Formula	Symmetry	Functional	Remark	Formation energy [eV/atom]
monoclinic InB2NSb2	Cm	r2SCAN	-	0.2
LaLi3Al2	P6/mmm	HSE06	-	-0.1
Cr2MoS2Se4	P3m1	r2SCAN+rVV10	-	-0.6
tetragonal Ti2Nb3Ru5	P4/mmm	r2SCAN	-	-0.5
hexagonal V2InC	P63/mmc	r2SCAN	-	-0.5
rhombohedral RuCo4NiGa2	R-3m	r2SCAN	-	-0.1
orthorhombic Ge2Sn7C	Imm2	PBEsol	-	0.4
orthorhombic Zr2BAs	Cmcm	rev-vdW-DF2	doubtful: it includes the strain energy of another functional's geometry	-0.8